InGaZnO4 in the amorphous state, O atom (bonded to 1 In and 2 Zn; 2.99 Å from the defect) at an O vacancy holding one H (charge +1; as H on metal; the missing O was bonded to 2 Ga and 2 Zn; nearest metals Zn at 1.7 Å, Ga at 1.7 Å, Ga at 2.3 Å, Zn at 2.6 Å and Zn at 3.6 Å)
functional: LAK on r2SCAN geometries
remark: such values missed their lab check; a learned potential made the glass
quadrupole coupling C_Q of ¹⁷O: 4.26 MHz